Simulation summary

* clean Si(111) 2×2, adatom/rest-atom reconstructed, surface Si atom (bonded to 4 Si, and to Cl of the adsorbate; 0.1 Å above the adsorbate-free surface's top heavy atom) beside intact adsorbed HfCl4, 0.65 nm⁻² coverage: r²SCAN ΔSCF on r²SCAN+rVV10 geometries (remark: its lab check passed, but had no case like this; the real surface's full reconstruction is left out; partly dissociated, with a bond stretched by over 18%; at best metastable, as a reacted form is lower) Si 2p3/2 BE (vs. E$_{vac}$ of the adsorbate-free surface, one-point calibration to experiment) 105.08 eV, Si 2p3/2 binding energy shift relative to the substrate peak 1.01 eV, initial-state part of BE(Si 2p3/2) − BE(substrate Si 2p3/2) 1.13 eV, Si 2p3/2 core-level shift from the substrate line (final-state part only) -0.12 eV